DFT (PBEsol) run on orthorhombic IrRhCoAl3 (Pmm2), neutral iridium vacancy defect (VIr) (next to 8 Al, 2 Co and 4 Ir), 48-atom supercell, referenced to the pure elements finished: formation energy = 1.51 eV
MS-B86bl run on L12 TaCo3 (Pm-3m), rhenium dopant on a cobalt site (ReCo), 1 out of 24 (remark: doubtful: a missing or small moment may come from starting with too little spin, or none) finished: density of states within about 0.4 eV of the Fermi level = 0.765 states/eV per atom
rev-vdW-DF2 run on rhombohedral Ba4Cd4P4BrCl3 (R3m) finished: energy of mixing from BaCdPCl and BaCdPBr in the R3m structure = 1.144 meV/atom
hybrid DFT (HSE06) run on TiTaPt2Al4 (Pmm2), neutral Ta-on-Al antisite (site 2 of 4), 32-atom cell, from the pure elements (remark: doubtful: it includes the strain energy of another functional's geometry) finished: formation energy = -0.07 eV
r2SCAN+SOC run on orthorhombic TaSn2(010) (Fddd), 9.8 Å thick layer finished: density of states within about 0.2 eV of the Fermi level = 0.555 states/eV per atom
PET-OMat-S (machine-learned potential) run on tetragonal SrAuCuGe2(100) (I-4m2), 8.7 Å thick layer finished: surface energy = 0.75 J/m2
DFT (r2SCAN) run on tetragonal CaRh2Si2 (I4/mmm), gallium dopant on a silicon site (GaSi), 1 out of 10 finished: density of states within about 0.4 eV of the Fermi level = 0.326 states/eV per atom
hybrid DFT (HSE06) run on triclinic FrBrCl3 (P1), neutral bromine antisite on the chlorine site (BrCl) (site 4 of 6), 30-atom supercell, referenced to the pure elements (remark: doubtful: it includes the strain energy of another functional's geometry) finished: formation energy = -0.09 eV
optB88-vdW run on NaOsOCl4 (C2/m), sheet, 2 layers finished: calculated band gap = 0.00 eV
MS0 run on hexagonal Hf4ZnAlN2(11-20) (P-6m2), 8.0 Å thick layer finished: density of states within about 0.2 eV of the Fermi level = 0.559 states/eV per atom
DFT (r2SCAN) run on EuZnSbF, (100) film, roughly 8 angstroms thick finished: electron affinity = 2.66 eV
DFT (LDA) run on tetragonal Cr8N (P4_2/mnm) finished: density of states within about 0.4 eV of the Fermi level = 1.024 states/eV per atom
DFT (PBEsol) run on tetragonal Zr2AuAg (P4/mmm) finished: bulk modulus = 126 GPa
HSE12s run on tetragonal YScIn2N4(110) (P4mm), 7.0 Å thick layer finished: ionization energy = 4.26 eV
DFT (r2SCAN) run on PdAg2F5 (P-1), neutral Pd vacancy, 32-atom cell finished: net spin moment of the cell = 0.000 μB
DFT (r2SCAN) run on D011 NiAl3, mercury dopant on an aluminum site (HgAl) (3-fold site), 1 out of 24 finished: density of states within about 0.4 eV of the Fermi level = 0.282 states/eV per atom
hybrid DFT (HSE06) run on tetragonal In2GaAlAs4 (P-4m2), neutral indium vacancy defect (VIn), supercell of 32 atoms finished: calculated gap between filled and empty levels = 0.000 eV
AM05 run on Mg14ZrAl (Amm2), Ag substituting for Mg (site 5 of 7), 1 in 28 (remark: doubtful: it includes the strain energy of another functional's geometry) finished: substitution energy = -0.40 eV
PET-OMAD-S (machine-learned potential) run on cubic YIn3N4 (Pm-3m), neutral yttrium self-interstitial (Y_i), 32-atom supercell, referenced to the pure elements finished: formation energy = 2.63 eV
DFT (r2SCAN) run on hexagonal WCo (P6_3/mmc), iridium dopant on a cobalt site (IrCo), 1 out of 18 finished: substitution energy = -0.31 eV
DFT (PBEsol) run on monoclinic SnSeTe(100) (C2/m), 11.6 Å thick layer (remark: doubtful: the cell's symmetry or starting geometry may have kept it from a lower structure) finished: work function = 4.89 eV
SG4 run on orthorhombic Ti5ReMo2 (Pmm2) finished: formation energy = -0.11 eV/atom
optPBE-vdW run on tetragonal V3PdCu(110) (I4mm), 6.4 Å thick layer (remark: doubtful: it includes the strain energy of another functional's geometry) finished: surface energy = 2.15 J/m2
MACE-MPA-0 (machine-learned potential) run on ScCo4Al3 (P4/mmm), neutral Sc vacancy, 32-atom cell, from the pure elements finished: formation energy = 3.21 eV
PET-OMat-S (machine-learned potential) run on orthorhombic Cu4Al7NiO16 (C222_1), intermediate defect pair (remark: doubtful: the cells may differ in a second way, such as a distortion that only some of them made, so their differences needn't come from the stated change) finished: interaction energy of the pair (negative for attraction) = 0.103 eV
DFT (PBEsol) run on marcasite-type OsTe2(100), 10.5 Å thick layer finished: work function = 4.70 eV
DFT (PBEsol) run on tetragonal LaSc5Al4 (P4/mmm) finished: density of states within about 0.4 eV of the Fermi level = 0.673 states/eV per atom
DFT (r2SCAN) run on tetragonal BaCrNiAs2 (I-4m2), neutral chromium antisite on the nickel site (CrNi), supercell of 25 atoms (remark: doubtful) finished: mean outward shift of the defect site's first shell of neighbours = 0.066 Å, largest shift of a host atom = 0.068 Å
PET-MAD-S 1.6 (machine-learned potential) run on monoclinic Zr4Pt4SnGeSi2 (Pm) finished: volume = 19.8 Å³/atom
r2SCAN+D3(BJ) run on tetragonal AuSnSb2(110) (I-42d), 9.0 Å thick layer finished: ionization energy = 4.61 eV
HISS run on Ti4RhAg, (110) film, roughly 8 angstroms thick finished: calculated band gap = 0.00 eV
DFT (LDA) run on tetragonal ScMnGe (I4/mmm) finished: calculated band gap = 0.00 eV